Q: What does DFT-PBEsol give for a neutral Cu vacancy in ZrCuSiAs [P4/nmm] (32-atom cell, from the pure elements)?
A: The formation energy is 0.13 eV.

Q: What does SevenNet-0+D3(BJ) (machine-learned potential) give for a two-dimensional structure of O6 Sn5 Zn1 [Pmm2] (2-layer)?
A: The cleavage energy is 0.43 J/m2.

Task: estimate the DFT (LDA) result for Si substituting for Al (site 2 of 2) in Al2 As1 Sb1 [P2] (1/12 substitution).
Answer: substitution energy 1.65 eV

Q: What does PBE+D3(BJ) give for Al substituting for Ga (next to 1 Ga and 3 S) in Ga3 In1 S1 Se3 [P3m1] (1/12 substitution)?
A: The calculated widest gap near the Fermi level is 0.793 eV and the calculated gap between filled and empty levels is 0.793 eV.